According to r2SCAN-D4//ωB97X-D3(BJ), the gas-phase dissociative ionization e⁻ + InHCl → InH + Cl⁺ + 2 e⁻ (remark: not checked against measurements) has a thermochemical threshold energy at 0 K of 15.96 eV.
At the DFT-PBEsol level, the band of the umbrella of GeH3 bonded to Si (one mode per cell) at the reacting site before the step GeH3* → GeH* + H2(g) (at two bonded surface atoms (Si-GeH3 and Si-H)) on H/Si(110) (H-capped everywhere but the reacting site) (1.3 nm² cell) (remark: not checked against measurements) shows an infrared intensity (per cell, field normal to the surface) of 66 km/mol.
According to rev-vdW-DF2, AlH(CH₃) on Al/Sc-terminated Al₃Sc(111) at an initial Al adatom coverage of 16.4 × 10¹⁴ cm⁻² (1.16 nm² cell) (remark: this method missed its lab check on clean surfaces; the surface itself rearranges; an adsorbed state may be short-lived) has a formation energy (against Al(s) and CH4(g)) of 0.20 eV and a change in adsorption energy from the clean surface (positive if weaker) of 0.52 eV.
At the r2SCAN+rVV10 level, a 5-atom Al cluster on hydroxylated α-Al2O3(0001), with 15.3 bridging OH per nm² (lowest flat-lying form) (remark: may include a change of the surface itself) shows a shortest Al-Al distance within the cluster of 2.67 Å, a shortest distance to a surface O atom of 2.08 Å, a net Bader charge on the cluster of 0.68 e, a net Hirshfeld spin moment on the cluster of 0.7 μB and an adhesion energy against the free cluster frozen in this shape (positive if bound) of 2.26 eV.
At the DFT-r2SCAN level, the metal atom (of those within 4 Å) whose 1s level changes most at an O vacancy (charge +2) in low-density non-crystalline InGaZnO₄ (mass density 5.53 g/cm³) (remark: such values missed their lab check; a learned potential made the glass; some sites include a lasting rearrangement of the glass) shows a size of the quadrupole coupling C_Q of ⁷¹Ga (highest of 10 sites where that is Ga) of 64.4 MHz and a scatter (1σ) of the size of the quadrupole coupling C_Q of ⁷¹Ga (over 10 sites where that is Ga) of 18.1 MHz.
At the RPBE//rev-vdW-DF2 level, splitting of chemisorbed TiBr₄ into adsorbed TiBr₃ and a bromine adatom on Si-terminated C54-type TiSi₂(111) (remark: the reactant is unbound in this method, so this means little) shows an activation barrier from the adsorbed reactant of 0.14 eV.
According to a collision-limit estimate on ωB97M-V//PBE0-D3(BJ), the gas-phase reaction AlMeCl2(C2H4) → AlMeCl2 + C2H4 (remark: not checked against measurements) has a log10 of an upper bound on the high-pressure rate constant in s⁻¹ (200 °C) of 12.1 and a log10 of an upper bound on the high-pressure rate constant in s⁻¹ (300 °C) of 12.9.
At the CCSD(T)//PBE0-D3(BJ) level, the gas-phase reaction GaCl2(NHMe) → GaCl2 + NHMe (remark: not checked against measurements) shows a bond dissociation enthalpy at 298 K of 344.2 kJ/mol.